Relaxed structures from a DFT study of C on Si's site near the interface of SiO2 on 4H-SiC(11-20)

They can include metastable forms and reference structures, such as a clean host or a free molecule. Learned potentials proposed many of the starting structures, and made any amorphous part.

A periodic cell (C81H4O57Si105, charge +2), relaxed in HSE06:
247
Lattice="10.6618 0 0 0 10.0772 0 0.455 0.5969 26.1351" pbc="T T T"
C 8.085 2.117 0.541
Si 2.78 0.157 0.631
C 2.801 2.079 0.601
C 6.396 9.522 0.616
Si 8.097 0.214 0.723
Si 4.551 5.19 0.733
C 4.531 7.078 0.671
C 10.031 7.225 0.749
Si 6.322 7.623 0.67
Si 0.999 2.636 0.77
Si 6.311 2.728 0.781
C 0.914 4.533 0.794
C 6.315 4.597 0.838
Si 9.903 5.356 0.795
C 1.061 9.517 0.763
Si 1.157 7.673 0.897
Si 8.999 2.731 2.14
Si 0.105 0.174 2.228
Si 5.428 0.151 2.161
Si 3.676 2.669 2.191
C 7.25 7.11 2.233
Si 9.026 7.775 2.234
C 3.654 9.618 2.207
C 8.994 9.661 2.24
C 5.44 2.038 2.272
C 0.097 2.058 2.27
C 3.663 4.553 2.257
C 9.006 4.622 2.281
Si 1.891 5.163 2.296
Si 7.229 5.227 2.319
Si 3.698 7.715 2.252
C 1.964 7.033 2.384
Si 2.78 0.17 3.748
C 8.112 2.091 3.729
C 6.335 9.619 3.733
Si 8.105 0.199 3.757
C 2.772 2.061 3.753
Si 0.991 2.681 3.795
Si 6.329 2.684 3.786
C 0.994 4.563 3.833
C 6.325 4.574 3.83
Si 4.556 5.202 3.786
Si 9.889 5.217 3.805
C 4.591 7.101 3.784
C 9.895 7.117 3.788
Si 1.014 7.722 3.823
Si 6.357 7.736 3.763
C 1.007 9.612 3.774
Si 0.112 0.171 5.305
Si 5.442 0.171 5.28
C 0.107 2.061 5.338
C 5.441 2.063 5.33
Si 3.663 2.685 5.293
Si 8.995 2.696 5.285
C 3.663 4.575 5.332
C 8.994 4.583 5.335
Si 1.892 5.206 5.34
Si 7.22 5.213 5.337
C 7.232 7.108 5.316
Si 3.677 7.727 5.302
Si 9.001 7.739 5.305
C 3.668 9.616 5.301
C 8.993 9.628 5.305
C 1.901 7.1 5.356
Si 2.778 0.171 6.831
Si 8.106 0.178 6.829
C 2.776 2.065 6.848
C 8.105 2.071 6.841
Si 9.884 5.216 6.844
C 4.562 7.103 6.848
C 9.893 7.11 6.85
Si 6.334 7.735 6.829
C 6.33 9.623 6.839
Si 0.999 2.686 6.862
Si 6.329 2.69 6.856
C 0.996 4.576 6.89
C 6.326 4.58 6.885
Si 4.554 5.21 6.853
Si 1.006 7.731 6.859
C 1.001 9.618 6.858
C 5.441 2.074 8.417
C 10.772 2.067 8.423
Si 3.663 2.685 8.377
Si 8.995 2.691 8.368
C 3.661 4.574 8.41
C 8.988 4.581 8.381
Si 1.895 5.211 8.402
Si 7.213 5.219 8.396
C 1.898 7.102 8.406
C 7.225 7.113 8.377
Si 3.671 7.731 8.362
Si 8.999 7.74 8.358
C 3.666 9.617 8.383
C 8.994 9.625 8.381
Si 10.772 10.249 8.384
Si 5.439 10.257 8.369
C 2.782 2.058 9.926
C 8.105 2.075 9.919
Si 4.541 5.214 9.926
Si 9.881 5.221 9.87
C 4.564 7.101 9.901
C 9.899 7.11 9.899
Si 1.006 7.73 9.914
Si 6.336 7.75 9.882
C 0.999 9.617 9.941
C 6.323 9.638 9.925
Si 2.777 10.24 9.912
Si 8.103 10.262 9.899
Si 1.003 2.671 9.959
Si 6.331 2.696 9.95
C 0.989 4.566 9.975
C 6.317 4.588 9.979
Si 8.997 2.677 11.435
C 8.986 4.577 11.399
C 7.266 7.139 11.41
Si 3.68 7.716 11.411
Si 9.027 7.779 11.399
C 8.99 9.644 11.447
C 5.462 2.109 11.541
C 10.773 2.068 11.54
Si 3.663 2.657 11.454
C 3.64 4.547 11.516
Si 1.875 5.214 11.468
Si 7.235 5.266 11.458
C 1.899 7.077 11.468
C 3.665 9.602 11.461
Si 10.773 10.241 11.475
Si 5.434 10.268 11.462
Si 9.886 5.329 12.778
C 2.761 1.997 12.94
C 4.622 7.042 12.882
C 9.934 7.13 12.932
Si 6.349 7.751 12.888
C 8.116 2.07 12.993
Si 4.547 5.186 13.017
Si 1.077 7.722 13.012
C 0.992 9.576 13.014
C 6.296 9.628 12.998
Si 2.765 10.198 13.001
Si 8.079 10.214 12.989
Si 1.028 2.572 13.125
Si 6.368 2.717 13.119
C 6.448 4.712 13.145
C 0.923 4.462 13.383
Si 9.184 2.674 14.345
C 10.007 4.402 14.26
C 6.764 5.527 14.349
C 7.159 6.95 14.427
Si 3.853 7.683 14.394
Si 3.592 2.558 14.458
C 2.083 7.172 14.528
Si 8.975 7.558 14.475
C 8.928 9.429 14.461
C 3.711 9.518 14.509
Si 10.676 10.052 14.543
C 10.795 1.814 14.646
C 5.398 2.035 14.621
C 3.766 4.469 14.596
Si 5.454 10.196 14.6
Si 2.077 5.308 14.734
H 8.466 9.804 15.381
O 6.448 5.058 15.516
H 2.905 2.092 15.678
O 9.694 6.781 15.743
O 4.742 7.223 15.724
O 8.46 2.531 15.804
O 6.235 9.379 15.798
O 3.021 9.473 15.793
O 5.54 2.691 15.909
Si 10.287 5.268 15.904
O 0.5 9.287 15.885
O 0.327 2.328 16.001
Si 5.026 4.251 15.968
Si 6.278 7.748 15.999
Si 1.802 8.347 15.998
O 1.233 5.113 16.104
Si 9.657 2.811 16.896
O 9.637 4.431 17.111
O 4.603 4.695 17.419
O 6.965 7.4 17.408
O 1.729 7.55 17.37
O 9.502 2.092 18.281
Si 7.185 8.049 18.922
O 8.607 8.826 18.946
Si 4.629 4.313 19.008
Si 1.741 7.784 18.977
O 5.866 8.957 19.106
O 3.938 2.897 19.227
O 3.282 8.135 19.25
O 0.6 8.874 19.302
O 6.176 4.268 19.415
O 3.914 10.514 19.601
O 3.82 5.408 19.836
O 1.437 6.457 19.845
Si 9.313 2.114 19.896
Si 4.448 9.044 19.875
Si 9.827 9.188 19.979
O 7.236 7.014 20.139
Si 3.354 1.776 20.222
O 1.75 1.913 20.24
O 7.788 2.424 20.265
O 9.724 0.656 20.373
O 10.243 3.203 20.627
Si 6.913 3.681 20.738
Si 2.53 5.694 20.777
Si 1.042 2.951 21.265
O 1.856 4.344 21.317
O 7.783 4.858 21.387
O 9.72 8.435 21.387
O 4.624 8.654 21.424
Si 7.209 6.343 21.618
O 3.746 1.842 21.78
O 5.824 3.277 21.825
O 3.061 6.593 22.012
O 5.69 6.377 22.176
Si 4.433 7.372 22.398
Si 5.001 2.22 22.703
O 8.137 7.022 22.741
O 1.001 2.334 22.767
Si 8.998 8.38 22.826
O 5.893 0.929 23.008
O 7.99 9.594 23.141
Si 7.185 0.665 23.943
O 4.395 7.891 23.92
O 8.064 2.028 23.961
O 10.142 8.306 23.969
O 4.507 2.886 24.071
O 10.022 3.769 24.06
Si 0.843 3.141 24.16
O 2.206 4.027 24.355
O 7.574 4.558 24.467
Si 8.632 3.307 24.769
Si 3.614 3.668 25.141
Si 3.943 8.35 25.389
Si 10.291 8.986 25.417
O 6.468 10.466 25.399
Si 7.752 5.789 25.53
O 7.431 7.408 25.488
O 3.855 9.985 25.501
O 9.132 10.111 25.545
O 0.749 2.457 25.634
O 4.298 5.09 25.556
O 0.952 9.959 25.559
O 9.359 5.64 25.703
O 2.457 7.744 25.72
H 5.991 2.881 25.757
H 1.895 5.53 26.059

A periodic cell (C161H8O114Si211, charge +2), relaxed in HSE06:
494
Lattice="10.6618 10.0772 0 -10.6618 10.0772 0 0.455 0.5969 26.1351" pbc="T T T"
C -2.561 12.192 0.543
C 8.103 12.192 0.542
C -4.249 9.52 0.619
C 6.414 9.519 0.62
Si -7.864 10.231 0.635
Si 2.798 10.23 0.63
C -7.842 12.153 0.603
C 2.823 12.153 0.595
Si 4.569 5.187 0.735
C -6.113 7.076 0.671
C 4.547 7.075 0.669
Si -4.321 7.62 0.674
Si 6.34 7.62 0.673
Si -2.548 10.288 0.728
Si 8.116 10.288 0.727
Si 4.57 15.266 0.736
Si 1.019 2.635 0.779
C 0.932 4.531 0.795
C -4.328 4.595 0.838
Si -0.742 5.353 0.802
C -0.614 7.222 0.751
C -9.584 9.514 0.764
C 1.077 9.514 0.76
Si 1.021 12.711 0.771
Si -4.335 12.803 0.784
Si 6.33 12.803 0.782
C 0.933 14.607 0.793
C -4.329 14.672 0.839
Si -0.741 15.43 0.799
C -0.612 17.299 0.751
Si 1.173 7.67 0.899
Si 1.174 17.747 0.902
Si -1.644 2.729 2.146
Si -1.644 12.805 2.144
Si 0.124 0.171 2.232
C -3.393 7.108 2.235
C 7.27 7.107 2.231
Si -1.618 7.772 2.241
C -6.99 9.615 2.208
C 3.671 9.616 2.203
C -1.651 9.658 2.241
C 9.013 9.658 2.24
Si -5.216 10.224 2.168
Si 0.123 10.248 2.23
Si 5.446 10.225 2.164
Si -6.968 12.744 2.195
Si 3.695 12.744 2.191
Si -1.617 17.849 2.238
C 0.116 2.055 2.273
C -1.638 4.62 2.284
C 3.681 4.55 2.254
Si -3.414 5.225 2.322
Si 1.908 5.161 2.299
Si -6.944 7.712 2.257
Si 3.716 7.712 2.253
C -5.204 12.112 2.272
C 0.117 12.132 2.268
C 5.459 12.113 2.269
C 3.682 14.627 2.256
C -1.637 14.696 2.28
Si 1.91 15.237 2.299
Si -3.414 15.301 2.321
C 1.981 7.031 2.383
C 1.983 17.107 2.385
C -4.308 9.616 3.735
C 6.354 9.616 3.729
Si 2.797 10.244 3.749
C 2.79 12.136 3.748
C -2.531 12.164 3.729
C 8.13 12.166 3.729
Si 1.01 2.679 3.799
C -4.316 4.572 3.827
C 1.013 4.561 3.829
Si -0.754 5.214 3.814
Si 4.574 5.199 3.787
C -6.051 7.099 3.786
C -0.749 7.115 3.793
C 4.61 7.099 3.78
Si -4.285 7.732 3.772
Si 1.032 7.72 3.827
Si 6.376 7.732 3.764
C -9.635 9.608 3.773
C 1.024 9.61 3.772
Si -7.863 10.244 3.754
Si -2.538 10.272 3.764
Si 8.124 10.274 3.76
C -7.871 12.135 3.752
Si -4.314 12.758 3.79
Si 1.01 12.756 3.797
Si 6.348 12.76 3.787
C -4.317 14.648 3.826
C 1.014 14.637 3.832
Si -0.753 15.29 3.808
Si 4.576 15.277 3.79
C -0.746 17.191 3.787
Si 1.035 17.796 3.828
Si 0.132 0.169 5.308
C 0.126 2.058 5.334
Si -1.647 2.695 5.293
C -1.647 4.581 5.341
C 3.683 4.573 5.325
Si -3.423 5.21 5.342
Si 1.909 5.203 5.341
C -3.411 7.106 5.321
C 7.253 7.104 5.31
Si -6.963 7.724 5.311
Si -1.641 7.734 5.319
Si 3.695 7.724 5.304
C -6.974 9.612 5.301
C -1.651 9.625 5.308
C 3.685 9.614 5.295
C 9.012 9.626 5.302
Si -5.2 10.244 5.289
Si 0.129 10.245 5.309
Si 5.459 10.246 5.279
C -5.201 12.137 5.329
C 0.125 12.136 5.334
C 5.459 12.138 5.322
Si -6.979 12.76 5.296
Si -1.648 12.769 5.29
Si 3.682 12.76 5.293
C -1.647 14.656 5.332
C 3.684 14.65 5.331
Si -3.422 15.286 5.338
Si 1.913 15.28 5.344
Si -1.64 17.813 5.308
C 1.919 7.099 5.354
C 1.923 17.175 5.356
C 4.583 7.101 6.84
Si -4.305 7.729 6.848
Si 6.354 7.731 6.828
C -4.313 9.618 6.843
C 6.348 9.619 6.829
Si -7.863 10.245 6.838
Si -2.537 10.248 6.841
Si 2.793 10.245 6.831
Si 8.124 10.255 6.83
C -7.866 12.139 6.844
C -2.538 12.142 6.84
C 2.791 12.14 6.839
C 8.123 12.147 6.841
Si -0.755 15.29 6.845
C -0.747 17.184 6.845
Si 1.017 2.686 6.863
C -4.314 4.577 6.878
C 1.018 4.574 6.879
Si -0.757 5.211 6.864
Si 4.575 5.207 6.851
C -6.079 7.1 6.852
C -0.751 7.107 6.86
Si 1.024 7.727 6.866
C -9.64 9.616 6.855
C 1.016 9.617 6.855
Si -4.314 12.763 6.86
Si 1.016 12.761 6.864
Si 6.346 12.766 6.853
C -4.314 14.652 6.877
C 1.018 14.651 6.887
Si 4.576 15.284 6.86
Si 1.029 17.806 6.865
C 0.128 2.065 8.412
Si -1.65 2.693 8.38
C -1.648 4.58 8.4
C 3.689 4.574 8.394
Si -3.427 5.211 8.403
Si 1.913 5.206 8.4
C -3.418 7.107 8.392
C 1.916 7.102 8.399
C 7.25 7.107 8.366
Si -6.965 7.727 8.377
Si -1.641 7.728 8.388
Si 3.688 7.726 8.361
C -6.975 9.614 8.385
C -1.651 9.618 8.387
C 3.68 9.614 8.374
C 9.013 9.624 8.373
Si -5.2 10.249 8.384
Si 0.125 10.245 8.389
Si 5.453 10.252 8.361
C -5.199 12.146 8.415
C 0.125 12.143 8.417
C 5.454 12.144 8.395
Si -6.978 12.762 8.378
Si -1.65 12.763 8.372
Si 3.678 12.76 8.373
C -1.649 14.654 8.373
C 3.68 14.65 8.408
Si -3.421 15.292 8.391
Si 1.915 15.287 8.407
C 1.92 17.179 8.407
Si -1.641 17.817 8.357
Si 0.13 20.328 8.384
Si 1.018 2.685 9.949
C 1.032 4.571 9.945
Si -0.748 5.205 9.922
Si 4.582 5.209 9.913
C -6.076 7.097 9.912
C -0.743 7.102 9.924
C 4.589 7.099 9.888
Si -4.297 7.731 9.922
Si 1.025 7.723 9.924
Si 6.355 7.744 9.872
C -9.643 9.62 9.934
C -4.317 9.628 9.935
C 1.01 9.618 9.935
C 6.342 9.626 9.903
Si -7.863 10.243 9.918
Si -2.537 10.246 9.918
Si 2.786 10.239 9.908
Si 8.116 10.263 9.895
C -7.863 12.135 9.917
C -2.536 12.145 9.92
C 2.786 12.134 9.91
C 8.115 12.149 9.92
Si 6.339 12.765 9.933
Si -0.76 15.301 9.867
Si 4.561 15.284 9.939
C -0.74 17.189 9.892
Si 1.031 17.812 9.921
C -4.324 4.576 9.952
Si -4.31 12.772 9.952
Si 1.015 12.751 9.958
C 1.005 14.648 9.972
C -4.304 14.664 9.959
C -3.381 7.104 11.449
C 7.284 7.139 11.399
Si -6.945 7.714 11.438
Si 3.686 7.712 11.399
C 3.675 9.595 11.445
C 9.004 9.643 11.432
Si 5.434 10.248 11.433
Si 3.669 12.737 11.439
Si -6.982 12.752 11.445
Si -1.647 12.763 11.435
C -1.653 14.663 11.394
Si -1.617 17.861 11.391
C 0.114 2.075 11.51
Si -1.66 2.683 11.457
C -1.631 4.57 11.454
C 3.71 4.556 11.46
Si -3.406 5.204 11.467
Si 1.922 5.199 11.473
C 1.925 7.088 11.45
Si -1.611 7.73 11.461
C -6.977 9.609 11.466
C -1.653 9.624 11.463
Si 0.124 10.238 11.48
Si -5.204 10.271 11.477
C 5.445 12.138 11.481
C -5.183 12.19 11.536
C 0.124 12.151 11.537
C 3.644 14.628 11.516
Si -3.407 15.346 11.451
Si 1.897 15.3 11.473
C 1.921 17.169 11.476
Si 0.124 20.338 11.464
Si -0.749 15.425 12.769
C -6.004 7.039 12.908
C 4.632 7.038 12.869
Si 6.354 7.746 12.875
C -7.923 12.107 12.922
C 2.774 12.078 12.923
C -0.709 17.225 12.922
C -4.279 4.557 13.018
C 1.079 4.6 13.046
Si -0.716 5.215 12.965
Si 4.546 5.184 12.993
C -0.707 7.098 13.003
Si -4.266 7.743 12.96
Si 1.076 7.714 13.001
C -4.342 9.647 13.005
C 1.011 9.584 13.009
C 6.297 9.612 12.974
Si -7.894 10.232 12.994
Si -2.559 10.235 12.998
Si 2.778 10.198 12.991
Si 8.075 10.208 12.969
C 8.083 12.1 12.991
C -2.528 12.172 12.99
Si 6.334 12.748 13.036
Si 4.614 15.236 13.025
Si 1.093 17.831 13.016
C 0.997 19.691 13.006
Si 1.007 2.7 13.065
Si 1.057 12.674 13.114
Si -4.282 12.809 13.115
C -4.201 14.8 13.141
C 0.946 14.566 13.374
Si -1.449 12.773 14.336
C -0.633 14.506 14.255
C -3.894 15.616 14.341
Si -1.694 2.712 14.439
C 7.179 6.96 14.421
Si -6.786 7.703 14.402
Si 3.854 7.667 14.382
C 8.94 9.452 14.444
Si -7.083 12.656 14.434
C -1.624 4.589 14.468
Si -3.368 5.289 14.494
C -3.402 7.149 14.502
C 2.087 7.171 14.517
Si -1.642 7.676 14.529
C -6.939 9.546 14.495
C -1.669 9.538 14.474
C 3.718 9.498 14.495
Si 0.067 10.104 14.546
Si 10.66 10.169 14.499
Si 3.599 12.652 14.45
C 2.09 17.289 14.536
Si -1.668 17.663 14.46
C 0.038 1.996 14.585
C 3.721 4.488 14.572
Si 1.973 5.306 14.587
Si -5.197 10.229 14.597
Si 5.45 10.19 14.572
C 0.178 11.94 14.646
C -5.271 12.144 14.605
C 5.38 12.089 14.575
C 3.785 14.556 14.605
Si 2.114 15.412 14.735
H 8.463 9.833 15.354
H -2.149 9.908 15.388
O -4.245 15.162 15.506
H 2.891 12.157 15.646
O 4.754 7.218 15.714
O -5.9 7.277 15.737
H -7.753 12.174 15.657
O -0.943 16.898 15.736
O 0.96 5.027 15.817
O -0.965 6.889 15.844
O 3.046 9.442 15.791
O 6.24 9.384 15.779
O -7.613 9.511 15.79
O -4.448 9.463 15.839
O -2.174 12.641 15.799
O 0.534 19.512 15.847
O -4.193 4.986 15.866
Si -0.65 5.283 15.91
O 0.544 9.326 15.89
O 5.511 12.733 15.869
O -5.143 12.806 15.894
Si -5.681 14.361 15.939
Si -0.349 15.383 15.89
O 0.325 2.388 15.967
Si -4.357 7.815 15.982
Si 6.284 7.757 15.98
Si 1.806 8.329 15.977
O 8.452 12.388 15.956
O 0.362 12.461 16.002
Si 5.041 14.321 16.014
Si 1.794 18.506 15.973
O 1.253 15.231 16.102
Si -0.977 2.773 16.937
Si -0.978 12.932 16.884
O -1.005 14.551 17.104
O -1.057 4.391 17.204
O 4.575 4.71 17.408
O 6.959 7.427 17.409
O -3.707 7.471 17.422
O 1.724 7.519 17.352
O 4.393 14.652 17.43
O 1.672 17.729 17.361
O -0.967 2.045 18.337
O -1.141 12.211 18.272
Si -3.481 8.091 18.92
Si 7.174 8.075 18.916
Si 1.743 7.756 18.953
O 8.602 8.841 18.966
O -2.052 8.859 18.963
Si -6.047 14.386 18.984
Si 4.563 14.374 19.009
Si 1.721 17.912 18.968
O -4.792 9.005 19.149
O 5.856 8.989 19.113
O -7.383 8.129 19.244
O 3.294 8.08 19.233
O -6.747 12.974 19.211
O 0.615 8.857 19.304
O 3.99 12.927 19.332
O 0.601 19.018 19.342
O -4.499 14.328 19.394
O 6.122 14.418 19.389
O -6.796 10.513 19.584
O 3.814 10.466 19.635
O 1.435 6.438 19.84
O 3.749 15.463 19.847
O 1.401 16.584 19.837
Si -1.33 2.123 19.91
O 3.822 5.389 19.852
Si 4.428 9.022 19.868
Si -6.231 9.057 19.87
Si -1.344 12.201 19.879
Si -0.818 9.198 19.975
Si -0.849 19.289 20.006
O -3.425 7.048 20.137
O 7.21 7.035 20.136
O 7.791 12.57 20.137
Si -7.326 11.86 20.212
O -2.876 12.492 20.248
O 1.733 1.924 20.258
Si 3.333 11.825 20.278
O 1.739 12.035 20.265
O -0.903 10.75 20.355
O 9.647 10.738 20.461
O -0.448 13.297 20.642
O -0.441 3.198 20.714
Si -3.751 13.754 20.713
Si 6.886 13.784 20.669
Si 2.527 5.686 20.779
Si 2.477 15.805 20.777
Si 1.038 2.951 21.299
O 1.85 4.346 21.343
Si 1.012 13.063 21.28
O -2.919 4.867 21.371
O -0.927 8.458 21.393
O 4.623 8.634 21.419
O -6.075 8.682 21.429
O 1.782 14.478 21.352
O -2.884 14.94 21.352
O -0.936 18.493 21.395
Si -3.47 6.359 21.599
Si -3.46 16.421 21.603
O -6.902 11.92 21.764
O 3.729 11.862 21.837
O 5.824 13.302 21.759
O -4.824 13.355 21.821
O 3.056 6.587 22.017
O 3.033 16.699 22.01
O -4.991 6.399 22.157
O 5.688 6.361 22.179
Si -6.249 7.39 22.389
Si 4.433 7.359 22.397
O -2.53 7.027 22.726
Si -5.652 12.299 22.692
Si 5.016 12.285 22.695
O -2.531 17.089 22.736
O 1.034 2.319 22.795
Si -1.662 8.38 22.823
O 0.994 12.42 22.772
Si -1.661 18.442 22.831
O -4.76 11.012 23.011
O 5.912 11.003 23.017
O -2.666 9.595 23.146
O 8.001 9.582 23.153
O -6.265 7.894 23.919
O 4.403 7.884 23.918
Si -3.468 10.746 23.946
Si 7.204 10.739 23.95
O -0.522 8.297 23.973
O -2.582 12.106 23.962
O 8.086 12.1 23.963
O -0.516 18.367 23.977
O -0.619 3.765 24.066
O -6.15 12.964 24.061
O 4.551 12.993 24.056
O -0.624 13.854 24.074
Si 0.862 3.137 24.177
Si 0.857 13.222 24.168
O 2.22 4.031 24.369
O 2.229 14.097 24.354
O -3.066 4.556 24.466
O -3.072 14.634 24.467
Si -2.011 3.303 24.773
Si -2.015 13.382 24.776
Si 3.632 3.666 25.145
Si 3.641 13.745 25.136
Si -6.704 8.348 25.392
Si 3.958 8.345 25.389
Si -0.359 8.981 25.419
O -4.179 10.469 25.403
O 6.485 10.467 25.405
Si -0.356 19.057 25.421
Si -2.891 5.787 25.533
O -3.212 7.406 25.489
O 7.446 7.407 25.486
O -6.792 9.984 25.503
O 3.87 9.981 25.497
O -1.514 10.11 25.548
O 9.148 10.107 25.547
Si -2.895 15.865 25.532
O 0.766 2.452 25.646
O 4.32 5.087 25.555
O 0.966 9.953 25.555
O 0.767 12.532 25.636
O 4.315 15.169 25.558
O 0.967 20.032 25.558
O -1.284 5.638 25.706
O 2.471 7.741 25.72
O -1.287 15.721 25.705
O 2.472 17.819 25.723
H -4.654 12.961 25.756
H 6.013 12.961 25.755
H 1.91 5.527 26.059
H 1.914 15.605 26.059
